Calculated properties

gas-phase reaction WOI4 → WOI3 + I by PBE0-D3(BJ) -> W-I bond distance to the departing ligand in the reactant complex 2.667 angstrom, overall Wiberg-Mayer bond order between the leaving ligand and the rest of the complex 0.93, inverse compliance constant of the breaking bond 128 N/m, net charge on the dissociating ligand in the undissociated reactant from Bader analysis -0.32 e, electronic dissociation energy to frozen fragments 235 kJ mol⁻¹